DFT results

crystal; symmetry; functional; remark; total magnetic moment per atom [μB per atom]
Cr2SiO4; Fddd, #70; hybrid DFT (HSE06); -; 0.00
gamma-Nb4N3; I4/mmm, #139; DFT-PBEsol; -; 0.00
Na2Ni3O5; P-1; r²SCAN+U; -; 0.00
CrV(P2O7)2; P1, #1; r²SCAN+U; the magnetic order is undecided; 0.15
Mn4FeGa; C2/m; DFT (r2SCAN); -; 0.00
Y6IrHg5; Immm; DFT (r2SCAN); -; 0.00
Cs6Au3Hg; P21/m, #11; DFT (r2SCAN); -; 0.00
Al3BN4; Cm; r²SCAN+rVV10; -; 0.00
V6SiC3; P21/m, #11; DFT (r2SCAN); -; 0.00
orthorhombic Ba2TmCu3O7; -; DFT (r2SCAN); 4f moments left out; 0.00
PuAl3; Pm-3m, #221; DFT (r2SCAN); -; 0.00
Sr2P2S6; R-3, #148; r²SCAN+rVV10; -; 0.00
PbB2Se4; I422, #97; hybrid DFT (HSE06); -; 0.00
BeZnSi2P4; I-4, #82; r²SCAN+rVV10; -; 0.00
MgZn4Se5; P3m1; DFT (r2SCAN); -; 0.00
ordered AgIn0.5Ga0.5Te2; I-4, #82; r²SCAN+rVV10; -; 0.00
Sc2TiN2; Immm, #71; DFT (r2SCAN); -; 0.00
YCu4Zn; P-6m2, #187; DFT (r2SCAN); -; 0.00
Zn2PN3; Cmc21, #36; hybrid DFT (HSE06); -; 0.00
In2Nb3Se4S2; P-6m2; r²SCAN+rVV10; -; 0.00
PbHgS; Cmme; r²SCAN+rVV10; -; 0.00
SmAgIn2; P4/mmm, #123; DFT (r2SCAN); 4f moments left out; 0.00
ordered Mg0.4Cd0.6Se0.2S0.8; I-4m2, #119; hybrid DFT (HSE06); -; 0.00
Sr4Bi2O; I4mm, #107; DFT (r2SCAN); -; 0.00
Pr2AgSi3; P6/mmm, #191; DFT (r2SCAN); 4f moments left out; 0.00
Ca3N; P-3m1, #164; DFT-PBEsol; -; 0.00
Mg2MnGa3; Cmcm, #63; DFT (r2SCAN); -; 0.00
SrPtSn; Pnma, #62; DFT (r2SCAN); -; 0.00
ordered MgSn0.5Si0.5P2; I-4, #82; r²SCAN+rVV10; -; 0.00
HgGa4As4Se; Cm, #8; DFT (r2SCAN); -; 0.00
bixbyite Lu2O3; -; r²SCANh; -; 0.00
Y6N5; C2/m, #12; DFT (r2SCAN); -; 0.00